crystal  case  theory  remark  c-axis longitudinal acoustic velocity with piezoelectric stiffening [km s⁻¹]
magnesium-doped wurtzite ZnS (4.17% of cation sites)  unstressed, disorder represented by a single Zn46Mg2S48 quasirandom cell  r²SCAN  not checked against measurements  6.07